Computed values

- monoclinic MoW₃ [P2/m], (100) biaxial strain, ε∥ = -2.4%, ε⊥ = 0: DFT (PBE) mean nearest-neighbour distance 2.685 Å, shortest center-to-vertex distance in the W coordination polyhedron 2.683 Å, first-shell W bond distance (max.) 2.758 Å
- NiAs-type manganese monoantimonide [P6₃/mmc], lattice fixed to that of MnBi: DFT (PBEsol) mean nearest-neighbour distance 2.815 Å, avg. NN distance at the Sb site (6 neighbors) 2.816 Å
- tetragonal Ga₄Na [I4/mmm], +1% [001] uniaxial strain, lateral dimensions fixed: DFT (PBEsol) mean nearest-neighbour distance 2.702 Å, shortest center-to-vertex distance in the Ga coordination polyhedron 2.507 Å, first-shell Ga bond distance (max.) 2.632 Å
- tetragonal Al₂Ga₂B₃As₇ [I4̄m2], +2.4% [100] uniaxial strain, lateral dimensions fixed: DFT (PBEsol) mean nearest-neighbour distance 2.263 Å, shortest center-to-vertex distance in the Ga coordination polyhedron 2.404 Å, first-shell Ga bond distance (max.) 2.418 Å
- tetragonal MgGe₂Sn₃O₆ [P4mm], lattice fixed to that of MgCd₂Sn₃O₆: rev-vdW-DF2 mean nearest-neighbour distance 2.201 Å, avg. NN distance at the Ge site (4 neighbors) 2.197 Å
- tetragonal BiGaFe₂Pr [I4mm], lattice fixed to that of PrFe₂GaSb: DFT-LDA (remark: doubtful) mean nearest-neighbour distance 2.486 Å, avg. NN distance at the Bi site (4 neighbors) 2.488 Å
- edgarbaileyite (Hg₆Si₂O₇), +1.6% [100] uniaxial strain, lateral dimensions fixed: PBE+D3(BJ) mean nearest-neighbour distance 1.875 Å, shortest center-to-vertex distance in the Si coordination polyhedron 1.644 Å, first-shell Si bond distance (max.) 1.664 Å
- monoclinic Ni₂GeSi [P2₁/m], (100) biaxial strain, ε∥ = +1.6%, ε⊥ = 0: DFT (PBEsol) mean nearest-neighbour distance 2.306 Å, shortest center-to-vertex distance in the Ge coordination polyhedron 2.349 Å, first-shell Ge bond distance (max.) 2.818 Å
- TaNbC2 [P-6m2], on the lattice of TaNbN2: DFT (PBE) mean nearest-neighbour distance 2.216 Å, avg. NN distance at the C site (6 neighbors) 2.216 Å
- tetragonal Sb₃Se₂ [P4̄2₁m], lattice fixed to that of Au₃Se₂: DFT (PBEsol) mean nearest-neighbour distance 2.492 Å, average Sb-site bond length (first coordination sphere) 2.791 Å
- Sb2Te3, sheet, +1.5% biaxial strain in its plane: DFT (PBE) mean nearest-neighbour distance 3.062 Å, z_max − z_min of the atomic positions 7.295 Å, shortest center-to-vertex distance in the Sb coordination polyhedron 3.028 Å, first-shell Sb bond distance (max.) 3.199 Å
- tetragonal magnesium molybdate [I4₁/amd], lattice fixed to that of MgCrO₄: DFT (PBEsol) mean nearest-neighbour distance 1.787 Å, avg. NN distance at the Mo site (4 neighbors) 1.749 Å